First-principles data

We ran DFT (PBEsol) on Y4BiS3 (space group I4/mmm) and found that its formation energy is -1.72 eV/atom. We ran BEEF-vdW on Y4TiN5 (space group I4/m) and found that its formation energy is -1.62 eV/atom. When AgIn2Bi (space group R3m) is calculated with DFT (PBEsol), the formation energy is 0.06 eV/atom. When monoclinic hafnium(IV) oxide (space group P21/c) is calculated with DFT (r2SCAN), the formation energy is -3.93 eV/atom. As measured, HfO2 (P21/c) has a formation enthalpy of -1113 kJ/mol (monoclinic, 298 K). We ran DFT (PBEsol) on Hf8Cr (space group I4/mmm) and found that its formation energy is 0.17 eV/atom. When HfCrAl6 (space group P4/mmm) is calculated with hybrid DFT (HSE06) (remark: doubtful: it includes the strain energy of another functional's geometry), the formation energy is -0.28 eV/atom. When Nb3PtS8 (space group P-3m1) is calculated with rev-vdW-DF2, the formation energy is -0.99 eV/atom. When hexagonal palladium monotelluride is calculated with MACE-MPA-0 (machine-learned potential), the formation energy is -0.38 eV/atom. Experimentally, it has a formation enthalpy of -37.7 kJ/mol (kotulskite, 298.15 K). We ran DFT (r2SCAN) on Hf3N2 (space group R-3c) (remark: doubtful) and found that its formation energy is -1.64 eV/atom. When In2AlAs3 (space group Cmcm) is calculated with hybrid DFT (HSE06) (remark: doubtful: it includes the strain energy of another functional's geometry), the formation energy is -0.13 eV/atom. We ran hybrid DFT (HSE06) on Ba2SnBi5 (space group I4mm) and found that its formation energy is -0.50 eV/atom. We ran hybrid DFT (HSE06) on In2Ga3Al2P7 (space group R3m) and found that its formation energy is -0.49 eV/atom. When LuGaH4F2 (space group I4/mmm) is calculated with DFT (PBEsol), the formation energy is -1.10 eV/atom. When Hf3ScAs2 (space group P-4m2) is calculated with hybrid DFT (HSE06) (remark: doubtful: it includes the strain energy of another functional's geometry), the formation energy is -0.81 eV/atom. We ran PET-OMat-S (machine-learned potential) on BaAg2PbSi (space group I4mm) and found that its formation energy is -0.23 eV/atom. We ran RPA@r2SCAN on rhombohedral barium bismuth oxide (space group R-3) and found that its formation energy is -2.01 eV/atom.